First-principles data

We ran SevenNet-0 (machine-learned potential) on CrAg7 (space group I4/mmm) (remark: not the ground state) and found that its Hill shear modulus is 18.12 GPa, its Young's modulus (Voigt–Reuss–Hill average) is 50.92 GPa, its highest phonon frequency at q = 0 for the cell used in the calculation is 186.3 cm-1, its Voigt-Reuss-Hill Poisson ratio ν_VRH is 0.405, its aggregate compressional wave velocity VP is 3.483 km/s and its S-wave velocity of the polycrystalline material is 1.394 km/s.
When magnesium hexafluorotitanate (space group P-31c) is calculated with PET-MAD-S 1.6 (machine-learned potential), the Hill shear modulus is 37.83 GPa, the Young's modulus (Voigt–Reuss–Hill average) is 83.20 GPa, the elastic stiffness coefficient c11 is 63.79 GPa, the elastic stiffness coefficient c12 is 4.91 GPa, the elastic stiffness coefficient c13 is 20.45 GPa and the elastic stiffness coefficient c33 is 111.8 GPa.
We ran MACE-MPA-0 (machine-learned potential) on Ti3Mo5 (space group Cmmm) and found that its Hill shear modulus is 46.43 GPa, its Young's modulus (Voigt–Reuss–Hill average) is 128.5 GPa, its Voigt-Reuss-Hill Poisson ratio ν_VRH is 0.384, its aggregate compressional wave velocity VP is 5.494 km/s, its S-wave velocity of the polycrystalline material is 2.382 km/s and its Debye temperature from elastic constants is 319.2 K.
When C12H18Cd2Cl4N6Te2 (space group P-1) is calculated with rVV10, the Hill shear modulus is 4.92 GPa, the Young's modulus (Voigt–Reuss–Hill average) is 13.26 GPa and the Voigt-Reuss-Hill Poisson ratio ν_VRH is 0.347.
We ran PET-MAD-S 1.6 (machine-learned potential) on HfPo (space group P6_3/mmc) and found that its Hill shear modulus is 48.72 GPa, its Young's modulus (Voigt–Reuss–Hill average) is 122.9 GPa, its elastic stiffness coefficient c11 is 139.7 GPa, its elastic stiffness coefficient c12 is 42.16 GPa, its elastic stiffness coefficient c13 is 55.25 GPa and its elastic stiffness coefficient c33 is 201.1 GPa.
When TaPd2Cu (space group P4/mmm) is calculated with EAM (force field), the Hill shear modulus is 26.78 GPa, the Young's modulus (Voigt–Reuss–Hill average) is 74.61 GPa, the elastic stiffness coefficient c11 is 145.9 GPa, the elastic stiffness coefficient c12 is 117.9 GPa, the elastic stiffness coefficient c13 is 160.6 GPa and the elastic stiffness coefficient c33 is 205.1 GPa.
When VCu6In (space group P4/mmm) is calculated with MACE-MPA-0 (machine-learned potential) (remark: not the ground state), the Hill shear modulus is 37.47 GPa, the Young's modulus (Voigt–Reuss–Hill average) is 101.3 GPa, the elastic stiffness coefficient c11 is 152.3 GPa, the elastic stiffness coefficient c12 is 89.49 GPa, the elastic stiffness coefficient c13 is 107.0 GPa and the elastic stiffness coefficient c33 is 117.3 GPa.
When VTa8 (space group I4/mmm) is calculated with PET-OMat-S (machine-learned potential), the Hill shear modulus is 35.67 GPa, the Young's modulus (Voigt–Reuss–Hill average) is 100.6 GPa, the elastic stiffness coefficient c11 is 233.5 GPa, the elastic stiffness coefficient c12 is 162.7 GPa, the elastic stiffness coefficient c13 is 162.1 GPa and the elastic stiffness coefficient c33 is 234.8 GPa.
When Ni3ZnO7 (space group R-3) is calculated with PET-MAD-S 1.6 (machine-learned potential), the Hill shear modulus is 47.82 GPa, the Young's modulus (Voigt–Reuss–Hill average) is 125.8 GPa, the elastic stiffness coefficient c11 is 315.4 GPa, the elastic stiffness coefficient c12 is 92.43 GPa, the elastic stiffness coefficient c13 is 56.11 GPa and the elastic stiffness coefficient c33 is 115.4 GPa.
We ran EAM (force field) on Ti3Mo13 (space group Amm2) and found that its Hill shear modulus is 108.0 GPa, its Young's modulus (Voigt–Reuss–Hill average) is 279.7 GPa, its Voigt-Reuss-Hill Poisson ratio ν_VRH is 0.295, its aggregate compressional wave velocity VP is 6.396 km/s, its S-wave velocity of the polycrystalline material is 3.446 km/s and its Debye temperature from elastic constants is 455.7 K.
When Ba4As2S (space group Fd-3m) (at the lattice parameters of Ba4P2S) is calculated with DFT (r2SCAN), the Hill shear modulus is 4.38 GPa, the Young's modulus (Voigt–Reuss–Hill average) is 12.59 GPa, the elastic stiffness coefficient c11 is 34.91 GPa, the elastic stiffness coefficient c12 is 32.03 GPa and the elastic stiffness coefficient c44 is 8.82 GPa.
We ran PET-OMat-S (machine-learned potential) on NbTiMoCo (space group P4mm) and found that its Hill shear modulus is 48.06 GPa, its Young's modulus (Voigt–Reuss–Hill average) is 132.2 GPa, its elastic stiffness coefficient c11 is 268.7 GPa, its elastic stiffness coefficient c12 is 147.0 GPa, its elastic stiffness coefficient c13 is 112.6 GPa and its elastic stiffness coefficient c33 is 301.7 GPa.